According to r2SCAN meta-GGA, La3N2 (R-3m) has a density of 6.38 g/cm³, an energy above competing phases of 9 meV/atom, a cohesive energy of 5.51 eV/atom and a states at Fermi level of 0.63 per eV per atom.

According to r²SCAN+U, the (001) surface of Na4Mn2Si3O10 (C2/c) has a surface energy of 0.36 J/m2.

According to r2SCAN meta-GGA, Tl₂ZnSiTe₄ (I4̄2m) (remark: no self-trapped carrier was found) has a hole self-trapping energy of 0.00 eV.

According to an optimally tuned hybrid (PBE-based, with a spin-orbit correction), Na₂BaSi₂O₆ (P2₁) has a calculated excess of the least direct gap over the band gap, by the optimally tuned hybrid of 0.00 eV.

According to GGA-PBEsol, the (100) face of La₄Si₃ (I4̄3d) has a surface energy of 0.96 J/m2.

At the r²SCAN+rVV10 level, TlAlS (P31m) shows a density of 6.22 g/cm³, an energy above competing phases of 255 meV/atom, a cohesive energy of 3.50 eV/atom and a states at Fermi level of 0.27 per eV per atom.

At the r2SCAN meta-GGA level, CaLa₂Se₄ (I4̄2d) shows an energy of the cheapest swap of two unlike atoms of 0.08 eV.

According to r²SCAN+rVV10, TaV3C2 (Imma) has a magnetic moment of 0.00 μB/atom.

At the r²SCAN+rVV10 level, LaEuN₂ (R3̄m) shows a volume of 17.2 Å³/atom.

At the r²SCAN+rVV10 level, the (0001) surface of D019 WIr3 (P63/mmc) shows a work function of 5.52 eV.

At the r²SCAN+rVV10 level, InMoO₄ (P2/c) shows a density of 6.48 g/cm³, an energy above competing phases of 24 meV/atom and a cohesive energy of 5.35 eV/atom.

According to r2SCAN meta-GGA, PbLa24Ti11O60 (Pm) has a density of 5.56 g/cm³, an energy above competing phases of 6 meV/atom and a cohesive energy of 6.92 eV/atom.